DFT results

barium zinc bismuth antimonide (BaZnBiSb) in I4/mmm, #139, (100) surface, 11.3 Å thick film by HISS (remark: doubtful: it includes the strain energy of another functional's geometry) => specific surface energy 0.58 J/m²
OII-HfO2, Sn_Hf, substituted fraction x = 1/8 by OFR2 (remark: doubtful: it includes the strain energy of another functional's geometry) => energy of substitution 6.46 eV